Simulation summary

Calculations on LaOS in Cmce with r2SCAN meta-GGA yield an occupation n_3p per S atom of 4.3 and an occupied S 3p band centre relative to the VBM of -3.20 eV.
Calculations on Cu3InS4 in I-42m, #121 with r2SCAN meta-GGA yield an occupation n_3d per Cu atom of 9.6, an E_F-referenced center of mass of the occupied Cu 3d partial DOS of -2.37 eV, an occupation n_5s per In atom of 1.0, an E_F-referenced center of mass of the occupied In 5s partial DOS of -6.77 eV, an occupation n_5p per In atom of 1.6 and an occupation n_3p per S atom of 4.8.
Calculations on ordered Cs0.5Rb0.5GdS2 in P-6m2, #187 with r2SCAN+rVV10 yield an occupation n_5p per Cs atom of 5.9, an occupied Cs 5p band centre relative to the VBM of -7.86 eV, an occupation n_4p per Rb atom of 6.0, an occupied Rb 4p band centre relative to the VBM of -10.03 eV, an occupation n_5d per Gd atom of 1.8 and an occupation n_4f per Gd atom of 7.1.
Calculations on La4Pd3Si in Pmm2, #25 with r2SCAN meta-GGA yield an occupation n_3p per Si atom of 2.9 and an E_F-referenced center of mass of the occupied Si 3p partial DOS of -1.92 eV.